Compound & Case & Functional & Effective coordination number of hafnium & Mean bond length of hafnium atoms [Å] & Effective coordination number of oxygen & Mean bond length of oxygen atoms [Å] \\
\hline
O-deficient orthorhombic Pca2_1 HfO2 with uncompensated vacancies on 1.56% of the O sites & (001) film at -2% biaxial strain, Hf32O63 cell & r2SCAN+rVV10 & 6.7 & 2.114 & 3.4 & 2.112 \\